Within DFT-r2SCAN, BiScMoO6 (space group P-31c) is found to have an average Bader volume of Bi of 17.7 Å^3, an average Bader volume of Sc of 8.3 Å^3, an average Bader volume of Mo of 8.5 Å^3 and an average Bader volume of O of 14.0 Å^3.
Within DFT-r2SCAN, Sr2GaAlS5 (space group Cmc21) is found to have an average Bader volume of Sr of 18.4 Å^3, an average Bader volume of Ga of 12.0 Å^3, an average Bader volume of Al of 5.5 Å^3 and an average Bader volume of S of 29.1 Å^3.
Within DFT-r2SCAN, FeRuPtGa (space group F-43m) is found to have an average Bader volume of Fe of 9.8 Å^3, an average Bader volume of Ru of 16.0 Å^3, an average Bader volume of Pt of 18.7 Å^3 and an average Bader volume of Ga of 10.7 Å^3.
Within DFT-r2SCAN, YScTi2Ge2 (space group P4mm) is found to have an average Bader volume of Y of 16.5 Å^3, an average Bader volume of Sc of 13.2 Å^3, an average Bader volume of Ti of 14.3 Å^3 and an average Bader volume of Ge of 30.6 Å^3.